DFT results

Y2Au (space group Pnma), (010) surface, 14.7 Å film
functional: HSE06
average DOS within approximately ±0.2 eV of the Fermi level: 0.812 states/eV per atom

NiAgCu2 (space group I4/mmm), (100) surface, 5.6 Å film
functional: PBEsol
remark: doubtful
average DOS within approximately ±0.2 eV of the Fermi level: 0.606 states/eV per atom

IrPdSi2 (space group #26)
functional: optB88-vdW
average DOS within approximately ±0.2 eV of the Fermi level: 0.216 states/eV per atom

Hf3Pd2NiGaAl2, film, in (010) orientation,, t_film ≈ 12 Å, surface ∥ parent {10-10}_hex, Pt replacing the outermost Pd
functional: HSE06
average DOS within approximately ±0.2 eV of the Fermi level: 0.372 states/eV per atom

ZrIr2In (space group #139)
functional: r2SCAN
average DOS within approximately ±0.2 eV of the Fermi level: 0.234 states/eV per atom
mean carrier speed at the Fermi energy: 8.580 10⁵ m/s

Pt7Ni2 (space group #162)
functional: r2SCAN
average DOS within approximately ±0.2 eV of the Fermi level: 0.870 states/eV per atom
near-E_F spin polarization: -24.43 %
largest local magnetic moment (spin contribution): 1.224 Bohr magnetons

FeCo2Pt (space group #119)
functional: HISS
average DOS within approximately ±0.2 eV of the Fermi level: 0.456 states/eV per atom
near-E_F spin polarization: -61.60 %
largest local magnetic moment (spin contribution): 3.437 Bohr magnetons

Nb2NiGe2 (space group C2/m)
functional: HSE06
average DOS within approximately ±0.2 eV of the Fermi level: 0.180 states/eV per atom

Sc2Al3Ge2 (100) (space group #12), 9.6 Å thin film
functional: r²SCAN+SOC
average DOS within approximately ±0.2 eV of the Fermi level: 0.542 states/eV per atom

D011 nickel trialuminide (001), 4.8 Å thin film
functional: BEEF-vdW
average DOS within approximately ±0.2 eV of the Fermi level: 0.339 states/eV per atom

TaMoS3Se (space group Pmc21), sheet, 2 layers
functional: LDA
average DOS within approximately ±0.2 eV of the Fermi level: 0.459 states/eV per atom

RuCo3 (11-20) (space group #187), 7.7 Å thin film
functional: r2SCAN
average DOS within approximately ±0.2 eV of the Fermi level: 0.927 states/eV per atom
near-E_F spin polarization: -27.94 %
largest local magnetic moment (spin contribution): 2.025 Bohr magnetons